DFT results

polar orthorhombic Hf0.5Zr0.5O2 (space group Pca2_1) with 3.12% of the cations replaced by Ge and 3.12% by Ce, zero external stress, random alloy modelled by one Hf15Zr15GeCeO64 SQS | HSE (remark: not checked against measurements) | polycrystalline bulk modulus in the Hill approximation: 202 GPa | shear modulus G (VRH): 103 GPa
polar orthorhombic (Pca2_1) ZrO2, Y on 3.12% of cation sites, Gd on 3.12% of cation sites, compensating O vacancies on 1.56% of O sites, zero external stress, random alloy modelled by one Zr30YGdO63 SQS | GGA-PBEsol (remark: not checked against measurements) | polycrystalline bulk modulus in the Hill approximation: 201 GPa | shear modulus G (VRH): 95 GPa
Pca2₁ Hf0.5Zr0.5O2 with 12.5% Tm on cation sites, compensated by vacancies on 3.12% of O sites, zero external stress, random alloy modelled by one Hf14Zr14Tm4O62 SQS | r²SCAN (remark: not checked against measurements) | polycrystalline bulk modulus in the Hill approximation: 205 GPa | shear modulus G (VRH): 90 GPa
polar orthorhombic (Pca21) HfO2 with Y on 6.25% of the cation sites and Mo on 3.12% of the cation sites, stress-free, one quasi-random Hf29Y2MoO64 cell | LDA (remark: not checked against measurements) | polycrystalline bulk modulus in the Hill approximation: 228 GPa | shear modulus G (VRH): 114 GPa
polar orthorhombic (Pca21) HfO2 with La on 12.5% of the cation sites, Si on 6.25% of the cation sites and compensating vacancies on 3.12% of the O sites, stress-free, one quasi-random Hf26La4Si2O62 cell | HSE (remark: not checked against measurements) | polycrystalline bulk modulus in the Hill approximation: 180 GPa | shear modulus G (VRH): 71 GPa
orthorhombic Pca2_1 ZrO2:Sr (3.12% of cation sites) with compensating vacancies on 1.56% and additional uncompensated vacancies on 3.12% of the O sites, zero external stress, random alloy modelled by one Zr31SrO61 SQS | GGA-PBEsol (remark: not checked against measurements) | polycrystalline bulk modulus in the Hill approximation: 193 GPa | shear modulus G (VRH): 91 GPa
monoclinic (P21/c) ZrO2 where La occupies 6.25% of the cation sites and Cl occupies 3.12% of the anion sites, zero external stress, random alloy modelled by one Zr30La2O62Cl2 SQS | r2SCAN+rVV10 (remark: not checked against measurements) | polycrystalline bulk modulus in the Hill approximation: 162 GPa | shear modulus G (VRH): 87 GPa
polar orthorhombic (Pca21) HfO2 with Sc on 6.25% of the cation sites and H on 3.12% of the anion sites, stress-free, one quasi-random Hf30Sc2O62H2 cell | GGA-PBEsol (remark: not checked against measurements) | polycrystalline bulk modulus in the Hill approximation: 215 GPa | shear modulus G (VRH): 109 GPa